First-principles data

Calculations on a Ga atom (bonded to 4 O at 1.80 to 1.85 Å) in amorphous multicomponent oxide with In, Ga and Zn cations in a mole ratio of 5:1:6 (defect-free, melt-quenched sample 2) with LAK on r2SCAN geometries (remark: such values missed their lab check; a learned potential made the glass) yield a ⁷¹Ga quadrupolar coupling constant C_Q of 10.2 MHz.
Calculations on a Zn atom (bonded to 3 O; 3.68 Å from the defect) at an O vacancy holding two H (charge 0; as two H on metals; the missing O was bonded to 2 In, 1 Ga and 1 Zn; nearest metals Zn at 2.0 Å, Ga at 2.4 Å, In at 2.5 Å, In at 2.5 Å and Ga at 3.3 Å) in amorphous InGaZnO4 of low density (4.75 g/cm³) with r2SCAN (remark: such values missed their lab check; a learned potential made the glass) yield a ⁶⁷Zn quadrupole coupling C_Q (eQV_zz/h) of -49.2 MHz and an EFG tensor asymmetry of 0.70.
Calculations on a substitutional Hg impurity at the In site ($\mathrm{Hg_{In}}$) in bixbyite In$_{2}$O$_{3}$ (space group Ia-3) (charge-state-specific ground-state geometry) with r2SCAN (remark: not checked against measurements) yield a (-/0) acceptor level above the valence band of 1.10 eV, a d(E$_{T}$ − E$_{V}$)/dp, 0/-1 level of 13 meV/GPa and a d[E$_{C}$ − ε(0/-1)]/dP of 20 meV/GPa.
With r2SCAN+rVV10, we obtain for an MFM capacitor at V = 0 (film: Pca21 HfO$_{2}$ (111), both electrodes: Ru (0001)) (6 cation monolayers, misfit taken up by straining the hcp Ru, atomically abrupt interfaces, no domain walls, polarization referred to the cubic fluorite structure) (remark: this method missed its lab check; includes any change in the interface's bonding) a change in the interfacial barrier E$_{C}$ − E$_{F}$ on ferroelectric switching (P away from minus toward the electrode) of -0.21 eV, a thick-film-scaled change in the interfacial barrier E$_{C}$ − E$_{F}$ on ferroelectric switching (P away from minus toward the electrode) of -0.19 eV and a λ$_{eff}$ of -0.026 Å.
Calculations on an O vacancy with added S near the interface of amorphous HfO2 on amorphous InGaZnO4 (0.8 Å into the amorphous InGaZnO4 from interface 1) with r2SCAN (remark: one site in one model; a nearby site is lower; a lower state of another sort isn't counted; includes a wider rearrangement of the stack; a lower structure may be missing; the passivant doesn't stay bonded at the defect; not checked against measurements) yield a S binding energy with E$_{F}$ at the valence band edge of a-InGaZnO$_{4}$ (free-atom reference, positive = bound) of 5.63 eV and a binding energy with respect to atomic S (positive = exothermic binding) at E$_{F}$ = E$_{V}$ + E$_{g}$/2 of amorphous InGaZnO$_{4}$ of 4.12 eV.
Calculations on Fe on Ga's site next to a vacancy of N in wurtzite GaN (space group P63mc) (charge +1, spin 5/2, about Cs symmetry, nucleus: Ga with 3 N at 1.92 Å, 3.23 Å from the atom with the most spin) with DD-PBE0 on HSE06 geometries yield a ⁶⁹Ga quadrupolar coupling constant C$_{Q}$ of 58.3 MHz and a net unpaired spin inside the atomic Voronoi polyhedron of 0.035 electrons.
Calculations on an MFM capacitor at V = 0 (film: Pca21 ZrO$_{2}$ (001), both electrodes: W (110)) (t = 6 cation planes, W (bcc) strained to film, abrupt, single-domain, P relative to Fm-3m fluorite) with PBEsol on r2SCAN+rVV10 geometries (remark: the same calculation in HSE06 missed its lab check; the film is so thin that its interfaces distort its middle) yield an E$_{C}$ − E$_{F}$ at the interface that the polarisation points away from of 1.33 eV, a φ$_{Bn}$ at the interface where P points from the film into the electrode of 1.46 eV, a hole barrier height for polarization directed away from the interface of 2.56 eV and a Φ$_{p}$ (P pointing toward the interface) of 2.43 eV.
Calculations on an N atom (bonded to 2 C and Sn, and to Ir of the surface; one of 2 alike) of intact adsorbed Sn(NMe2)4 on Ir(111), with a quarter layer of O in fcc hollows (2×2) (coverage 0.98 per nm²) with PBEsol ΔSCF on r2SCAN+rVV10 geometries (remark: not checked against measurements; partly dissociated, with a bond stretched by over 18%) yield a work-function-corrected N 1s binding energy shift (adsorbate-free surface Φ added) from N bonded to 2 C and Sn in tetrakis(dimethylamido)tin(IV) vapour of 0.03 eV.
Calculations on an In atom (bonded to 5 O at 2.08 to 2.36 Å) in amorphous multicomponent oxide with In, Ga and Zn cations in a mole ratio of 3:1:1 (defect-free, melt-quenched sample 4) with r2SCAN (remark: such values missed their lab check, which had only other elements; a learned potential made the glass) yield a ¹¹⁵In nuclear quadrupole coupling constant (C_Q) of -169 MHz and an EFG tensor asymmetry of 0.67.
With harmonic transition-state theory on optB88-vdW//rev-vdW-DF2, we obtain for the reaction NO* → N* + O* on Mo/N-terminated β-Mo2N(001) (remark: the same calculation in rev-vdW-DF2 missed its lab check on barriers) a log10 of the rate constant of the forward reaction in s⁻¹ at 200 °C of 10.5, a log10 of the rate constant of the forward reaction in s⁻¹ at 300 °C of 11.0, a log10 of the rate constant of the forward reaction in s⁻¹ at 400 °C of 11.3 and a common logarithm of the rate constant of the back reaction in s⁻¹ per site, at 300 °C and unit coverages of -6.1.
Calculations on t-ZrO$_{2}$ (space group P42/nmc) with 6.25% Ge on cation sites and 1.56% uncompensated V_O per O site (zero stress, one Zr$_{30}$Ge$_{2}$O$_{63}$ special quasirandom structure (SQS)) with HSE06 on r2SCAN+rVV10 geometries (remark: not checked against measurements) yield an energy of the highest filled state with respect to the polar Pca2_1 phase's, with the anions as the alignment reference of 0.24 eV and a CBO with respect to the polar Pca21 phase, aligned at the anions of 0.51 eV.
Calculations on a substitutional P impurity at the N site ($\mathrm{P_{N}}$) in wurtzite AlN (space group P6$_{3}$mc) (charge +3, spin 1/2, about C1 symmetry, nucleus: P with 1 N at 1.78 Å and 4 Al at 2.22 to 2.51 Å, part of the defect and with the most spin) with DD-PBE0 on HSE06 geometries (remark: a lower, rearranged state exists) yield a net unpaired spin inside the atomic Voronoi polyhedron of 0.525 electrons.
Calculations on an O atom (bonded to 1 In and 3 Zn; 3.97 Å from the defect) at interstitial H (charge +1; as a hydroxyl; nearest metals Zn at 2.4 Å, Zn at 2.4 Å, Zn at 2.5 Å, Zn at 2.9 Å and Zn at 2.9 Å) in a-InZnO (In:Zn = 1:3) with r2SCAN (remark: not checked against measurements; a learned potential made the glass; without the cell's charged background, about 0.2 eV higher per unit of positive charge; with the core hole its sign may differ) yield an O 1s binding energy shift in the initial-state approximation, relative to the O mean in the pristine film of 0.49 eV and an O 1s binding energy shift in the initial-state approximation, relative to the same atom without the defect of 0.01 eV.
Calculations on the Langmuir–Hinshelwood step BH$_{3}$* + F* → BH$_{2}$* + HF* on the (110) surface of Mo precovered with 7.1 F per nm² (slab area 1.12 × 10⁻¹⁴ cm² per cell) with harmonic transition-state theory on optB88-vdW//rev-vdW-DF2 (remark: the same calculation in rev-vdW-DF2 missed its lab check on clean surfaces' barriers; the layer rearranges into a higher form than its reference, and a lower one may exist; an adsorbed state may be short-lived) yield a common logarithm of the rate constant of the back reaction in s⁻¹ per site, at 300 °C and unit coverages of 10.8.
With harmonic transition-state theory on optB88-vdW//rev-vdW-DF2, we obtain for the reaction chain-C6* → CCCCC* + C* on Si-terminated PtSi(011) (axes b < a < c) (chain-C6: a chain of bare carbon atoms) (remark: the same calculation in rev-vdW-DF2 missed its lab check on barriers) a log10 of the rate constant of the forward reaction in s⁻¹ at 200 °C of -15.6, a log10 of the rate constant of the forward reaction in s⁻¹ at 300 °C of -10.8, a log10 of the rate constant of the forward reaction in s⁻¹ at 400 °C of -7.4 and a common logarithm of the rate constant of the back reaction in s⁻¹ per site, at 300 °C and unit coverages of 5.5.
Calculations on 3C-SiC (F-43m) with Sn on 3.12% of the C sites (1.5×10²¹ cm⁻³) (periodic array of neutral dopants, at the undoped r2SCAN lattice, no spin-orbit coupling) with LAK on r2SCAN geometries (remark: not checked against measurements) yield an rms electron–impurity matrix element times supercell volume at momentum transfer 1.44 Å⁻¹, 0.00 eV from the band edge of 110 eV Å³.